First-principles data

| Crystal | System | Method | Remark | Bond length d(O-Si) [Å] | O–Sb bond length to the adsorbate [Å] |
|---|---|---|---|---|---|
| amorphous SiO2 with 4.1 OH per nm² | surface O atom (bonded to Si, and to Sb of the adsorbate; 0.4 Å below the adsorbate-free surface's top heavy atom; one of 2 alike) beside the adsorbed product of the step O-H* + O-SbCl2* → (O)2SbCl* + HCl (earlier: SbCl3 binds at O-H and loses Cl as HCl), coverage 0.69 per nm² | r2SCAN+rVV10 | one small patch, and a learned potential made the glass; the surface is metastable, as it has a lower form; the product may have lower forms | 1.61 | 1.95 |